First-principles data

r²SCAN+rVV10 gives C2H4 adsorbed on F-terminated Si(100)-(2×1) with one F per dimer atom (coverage 0.85 per nm², intact) (remark: at best metastable, as a reacted form is lower in r2SCAN+rVV10) a d_min(C_ads···F_surf), nonbonded of 2.92 Å, a largest change in C-C bond length on adsorption of 0.001 Å and a largest change in C-H bond length on adsorption of -0.001 Å.
r2SCAN gives a neutral vacancy on the Si sublattice in TiSi2 (space group No. 63) (remark: not checked against measurements) a formation energy referenced to bulk Si of 0.71 eV.
optB88-vdW//rev-vdW-DF2 gives the elementary step HCOOH* → HCO* + OH* over Ru(0001) at a (Cp) precoverage of 1.3 per nm² (1.59 nm² cell) (remark: the same calculation in rev-vdW-DF2 missed its lab check on clean surfaces' barriers; any barrier to entering the layer is left out) a TS energy vs. gas-phase reactant of -0.67 eV.
HSE06-D3(BJ)//r²SCAN+rVV10 gives the ligand transfer F* + SiCl4 → Cl* + SiFCl3, which hands Cl to a top Ga atom (originally bonded to 5 F; already with 1 Cl in place of as many F) on fivefold site of GaF3(01-12) (2.01 nm² cell) (remark: r2SCAN+rVV10 missed its lab check on barriers; a higher saddle may lie on the way; other bonds change too; the saddle covers only a later part of the step; the saddle covers only part of the step) an activation energy of the reverse reaction, measured from the adsorbed products of 0.49 eV.
LC-ωPBE-D3(BJ)/SMD//B3LYP-D4 gives the aqueous cleavage of the Si-O bond of SiF3-OAl(OH)3⁻ (a cluster model of a silicate of Al) by water (3 further explicit waters, in pure water, associative path) (remark: this method missed its lab check; the change with temperature is unreliable; the metal has fewer neighbors than in many solids, so may react far more easily than its film; the metal may hold too few waters; forms with a further bridge, which can be much lower, were left out) a decadic logarithm of the Eyring–Polanyi rate per bond in s⁻¹ at 80 °C in neat water of 3.8 and a decadic logarithm of the Eyring–Polanyi rate per bond in s⁻¹ at 160 °C in neat water of 3.5.
HSE06 gives a 4H-decorated Si vacancy near the Si4O5N2/Si(001) interface (3.4 Å into the Si from interface 1) (remark: one site in one model; a nearby site is lower; a lower state of another sort isn't counted; not checked against measurements) a binding energy of 4 H atoms with respect to free atoms, positive for bound, Fermi level at the Si valence-band edge of 12.56 eV and an E_b relative to 4 isolated H atoms (E_b > 0 if bound), E_F at the conduction band minimum of Si of 12.24 eV.
LAK on r²SCAN geometries gives a Ga atom (bonded to 5 O; 2.58 Å from the defect) at interstitial H (charge +1; as a hydroxyl; nearest metals Zn at 2.2 Å, In at 2.4 Å, In at 2.6 Å, Ga at 2.6 Å and In at 2.9 Å) in amorphous mixed oxide of indium, gallium and zinc in the atomic proportions 3:1:1 (remark: such values missed their lab check; a learned potential made the glass) a C_Q(⁷¹Ga) of -7.6 MHz.
DD-r²SCAN predicts that a Pd substitutional on Zr in monoclinic ZrO2 (net spin 1 μB at charge +1 and 0 μB at charge 0) (remark: the same atoms are lower as another defect; such values missed their lab check) has a lattice relaxation energy in charge state +1, starting from the relaxed structure of charge state 0 of 1.06 eV, a Huang–Rhys factor in charge state +1, starting from the geometry of charge state 0 of 29, an effective harmonic phonon energy of the q = +1 potential energy curve in the +1/0 configuration coordinate diagram of 31 meV, a lattice relaxation energy in charge state 0, starting from the relaxed structure of charge state +1 of 1.07 eV, a Huang–Rhys factor in charge state 0, starting from the geometry of charge state +1 of 27 and an effective harmonic phonon energy of the q = 0 potential energy curve in the +1/0 configuration coordinate diagram of 33 meV.